| Formula | Symmetry | Case | Functional | Remark | Result |
|---|---|---|---|---|---|
| δ′-Ti2N | I41/amd | (001) surface, 4.4 Å film | r2SCAN | - | density of states within about 0.2 eV of the Fermi level 0.508 states/eV per atom |
| BaMg₂ | - | (10-10)-oriented film, film thickness ~11 Å | PBEsol | - | density of states within about 0.2 eV of the Fermi level 0.975 states/eV per atom |
| ThCr2Si2-type SrCo₂P₂(1 0 1) slab | I4/mmm, no. 139 | 7.1 Å thick film | PBE | - | density of states within about 0.2 eV of the Fermi level 0.532 states/eV per atom; largest spin moment on one atom 0.000 μB |
| rock-salt niobium carbide(0 0 1) slab | - | 6.7 Å thick film | PBE | - | density of states within about 0.2 eV of the Fermi level 0.398 states/eV per atom |
| YSc | P-6m2, no. 187 | - | AM05 | - | density of states within about 0.2 eV of the Fermi level 1.954 states/eV per atom; mean Fermi velocity 2.372 10⁵ m/s |
| B2 CoTi(1 1 0) slab | - | 4.2 Å thick film | PBE | doubtful | density of states within about 0.2 eV of the Fermi level 1.000 states/eV per atom; largest spin moment on one atom 0.000 μB |
| C49 TiSi2 | Cmcm | (001) surface, 8.9 Å film | PBE | doubtful | density of states within about 0.2 eV of the Fermi level 0.351 states/eV per atom |
| CoFe3 | P4/mmm | (110) surface, 7.9 Å film | PBE | - | density of states within about 0.2 eV of the Fermi level 0.796 states/eV per atom; spin polarisation near the Fermi level -32.81 %; largest spin moment on one atom 2.694 μB |